{"formula": "NaPdPtO4", "sg": "Imma", "xc": "DFT (r2SCAN)", "shortest Pt–O bond length [Å]": 2.02, "shortest Pd–O bond length [Å]": 2.05, "shortest Na–O bond length [Å]": 2.23}
{"formula": "MgNiCo3O8", "sg": "R-3m", "xc": "r2SCAN+U", "shortest Co–O bond length [Å]": 1.87, "shortest Mg–O bond length [Å]": 2.04, "shortest Ni–O bond length [Å]": 2.07}
{"formula": "Zr4NbRh3", "sg": "P4/mmm", "xc": "DFT (r2SCAN)", "shortest Zr–Rh bond length [Å]": 2.80, "shortest Zr–Nb bond length [Å]": 2.93}
{"formula": "SrNiPdAs2", "sg": "I-4m2", "xc": "DFT (r2SCAN)", "shortest Ni–As bond length [Å]": 2.47, "shortest Pd–As bond length [Å]": 2.47, "shortest Sr–As bond length [Å]": 3.31}